{"formula": "atomic H adsorbed on Rh(111) precovered with 4.0 Cl per nm²", "case": "1.01 nm² cell", "xc": "optB88-vdW//rev-vdW-DF2", "remark": "the same calculation in rev-vdW-DF2 missed its lab check on clean surfaces", "H2(g)-referenced formation energy [eV]": -0.26, "adsorption energy difference from the bare surface (positive if weaker) [eV]": 0.20}